First-principles data

formula	system	theory	spin population summed over all In atoms [electrons]	spin population summed over all O atoms [electrons]	spin population summed over all P atoms [electrons]
ZB InP	complex formed by O substituting for P and an In monovacancy, charge state -1, total spin 1/2, point group approx. Cs	HSE06	0.04	0.00	0.96